compound  symmetry  case  functional  remark  total magnetic moment per atom [μ_B/atom]
NiPd₃Co₄  Amm2  -2% biaxial strain in the (001) plane  WC  -  1.09
half-Heusler PtGdSb  -  -  DFT (r2SCAN)  -  2.33
MnCu₃KS₄  P-43m  +1.5% biaxial strain in the (001) plane  DFT-LDA  -  0.33
CoSbO₄  I-4m2  -  r2SCAN+rVV10  doubtful  0.29
MnFe2PdNi8  P4mm  -  WC  -  1.21
Cu₉Ru₃V₄  P-6m2  -  DFT (PBE)  -  0.25
Mn2FeNi  P4mm  +1.5% uniaxial strain along [100]  DFT (PBEsol)  doubtful  0.54
CaRu2SnO6  R32  -  DFT (PBEsol)  -  0.17